First-principles data

We ran r2SCAN+rVV10 on ZnIn2SnSb4 [I-4] and found that its average surface energy of the equilibrium crystal shape is 0.63 J/m², its largest {hkl} Wulff area fraction is 39 %, its ECS flatness is 1, its equilibrium crystal shape (ECS) elongation is 1.01, its Wulff shape sphericity Ψ is 0.96 and its nanoparticle formation energy (size 5 nm) is 0.023 eV per atom.